Calculated properties

According to HSE06 + a hydrogenic model with r2SCAN's band mass, an interstitial Li atom in sapphire (aluminium oxide) (remark: a lower state may be missing; the host's gap may be too narrow; this method missed its lab check) has an ε(+/0) − E_v of 8.06 eV and an E_c − ε(+/0) of 0.05 eV. According to HSE06 ΔSCF on r2SCAN+rVV10 geometries, an O atom (in C4H12NOSi; bonded to C and Si; accepting an H bond from O) of the adsorbed product of the step O-SiMe2(NMe2)* + N2O → O-SiMe(NMe2)(OMe)* + N2 (earlier: SiMe2(NMe2)2 binds at O-H and loses NMe2 as HNMe2) on α-cristobalite SiO2(101) with 4.9 Q³ silanols/nm² (adsorbed at an areal density of 0.61/nm²) (remark: not checked against measurements; the product may have lower forms) has an O 1s core-level shift (CLS) from the line of O bound to N in gas-phase N2O of -3.35 eV. According to B2GP-PLYP-D3(BJ)//ωB97X-D3(BJ), the AsH2⁺ + I + 2e⁻ channel in electron ionization of gaseous AsH2I (remark: not checked against measurements) has a thermodynamic threshold energy at 0 K of 11.37 eV. At the r2SCAN-D4//ωB97X-D3(BJ) level, the gas-phase dissociative electron attachment e⁻ + SbH2(NHMe) → SbH(NHMe)⁻ + H (remark: not checked against measurements) shows a thermodynamic threshold energy at 0 K of 1.59 eV. According to LAK on r2SCAN geometries, an O atom (bonded to 2 In and 2 Zn at 1.90 to 2.22 Å) in amorphous indium zinc oxide with an atomic In:Zn ratio of 1:3 (no defects, quench #1) (remark: such values missed their lab check; a learned potential made the glass) has a ¹⁷O QCC (C_Q) of 1.25 MHz. According to HSE06 on r2SCAN geometries, the (111) coherent twin boundary in ZnSe (zinc monoselenide) (F-43m, No. 216) (rotational twin, in-plane biaxial tension, ε = +2%) (remark: not checked against measurements) has a fault energy per unit area of 8.1 mJ/m². At the r2SCAN + Boltzmann transport with a constant mean free path level, body-centered cubic vanadium metal (r2SCAN lattice parameters and atomic positions) (remark: this method missed its lab check) shows a single-band carrier concentration at 295 K from the absolute value of the mean R_H of 9.01 ×10²² cm⁻³ and a Hall mobility μ_H at 295 K per nanometer of mean free path of 1.96 cm² V⁻¹ s⁻¹. At the r2SCAN with semicore states level, an In atom (bonded to 5 O at 2.11 to 2.35 Å) in non-crystalline InGaZnO4 formed by cooling at 3 kelvin per picosecond (no defects, quench #1) (remark: such values missed their lab check, which had only other elements; a learned potential made the glass) shows an indium-115 quadrupolar coupling C_Q of -222 MHz. According to HSE, Mo on Ge's site in rutile GeO2 (P42/mnm) (in its lowest form at each charge) (remark: the supercell may bias an open shell's anisotropy; not checked against measurements) has a ΔE_f (q = +1, E_F = E_VBM) at a hydrostatic volume change ΔV/V_0 = -1.5% of 120 meV, a ΔE_f (q = +1, E_F = E_VBM) at a hydrostatic volume change ΔV/V_0 = +1.5% of -113 meV, a strain-induced shift in formation energy under -2% in-plane biaxial strain on (001), q = +1, E_F = E_VBM of 108 meV, a strain-induced shift in formation energy under +2% in-plane biaxial strain on (001), q = +1, E_F = E_VBM of -88 meV, a change in defect formation energy at -1% strain under uniaxial stress along [100], charge state +1, Fermi level at the VBM of 7 meV and a change in defect formation energy at +1% strain under uniaxial stress along [100], charge state +1, Fermi level at the VBM of -20 meV. At the r²SCAN level, migration of the Pt interstitial in MoSi2 (moly disilicide) (I4/mmm, No. 139) (remark: not checked against measurements) shows a migration barrier within the (001) plane of 3.35 eV and an upper bound on the barrier to 3D long-range migration, E_m of 4.01 eV. At the rev-vdW-DF2//r2SCAN+rVV10 level, initially clean Mo(110) after adsorption of 1.2 H atoms per nm² (0.84 nm^2 surface supercell) (remark: r2SCAN+rVV10 missed its lab check on level shifts) shows a Φ of 4.79 eV and a change in work function from the unmodified surface of 0.01 eV. At the scalar-relativistic r2SCAN level, the isolated neutral Kr–Mo diatomic system (lowest electronic state found, interaction energy divided by the bare nuclear Coulomb repulsion) (remark: not checked against measurements) shows a Coulomb screening function at an internuclear distance of 0.3 Å of 0.130, a Coulomb screening function at an internuclear distance of 0.35 Å of 0.101, a Coulomb screening function at an internuclear distance of 0.4 Å of 0.0810, a Coulomb screening function at an internuclear distance of 0.45 Å of 0.0664, a Coulomb screening function at an internuclear distance of 0.5 Å of 0.0528 and a Coulomb screening function at an internuclear distance of 0.6 Å of 0.0343.